{"compound": "Mg4La2PtAg", "space_group": "Amm2", "method": "HSE", "near-Fermi-level density of states (DOS, window half-width ≈ 0.4 eV) [states/eV per atom]": 0.486}
{"compound": "WFe₂Ni", "space_group": "P4/mmm", "system": "Co on the Fe site (CoFe), 1 in 16", "method": "GGA-PBEsol", "near-Fermi-level density of states (DOS, window half-width ≈ 0.4 eV) [states/eV per atom]": 0.868, "near-E_F spin polarization [%]": -20.65, "total magnetic moment per cell [Bohr magnetons]": 11.43, "maximum atom-resolved spin moment [Bohr magnetons]": 0.978}
{"compound": "BaSc₂S₃", "space_group": "P3̄m1", "method": "LDA", "near-Fermi-level density of states (DOS, window half-width ≈ 0.4 eV) [states/eV per atom]": 0.438}
{"compound": "BaSrAl₄", "space_group": "F4̄3m", "system": "K on the Sr site (KSr), 1 in 4", "method": "GGA-PBEsol", "near-Fermi-level density of states (DOS, window half-width ≈ 0.4 eV) [states/eV per atom]": 0.520}
{"compound": "Sr₅Pt₂Sn", "space_group": "I4/mcm", "system": "Ca on the Sr site (CaSr) (3-fold site), 5% Ca", "method": "GGA-PBEsol", "near-Fermi-level density of states (DOS, window half-width ≈ 0.4 eV) [states/eV per atom]": 0.548}
{"compound": "Cr2B", "space_group": "I4/mcm", "system": "S substituting for B, 1 in 8", "method": "GGA-PBEsol", "near-Fermi-level density of states (DOS, window half-width ≈ 0.4 eV) [states/eV per atom]": 0.850}
{"compound": "Ni₅Al₃", "space_group": "Cmmm", "method": "HSE", "near-Fermi-level density of states (DOS, window half-width ≈ 0.4 eV) [states/eV per atom]": 0.320}
{"compound": "Ta₄WC₂N₃", "space_group": "P3m1", "system": "neutral C self-interstitial (Cᵢ), 40-atom cell", "method": "GGA-PBEsol", "remark": "doubtful: the average over energy may be far from the value at the Fermi level itself, and can even change the other way", "near-Fermi-level density of states (DOS, window half-width ≈ 0.4 eV) [states/eV per atom]": 0.247}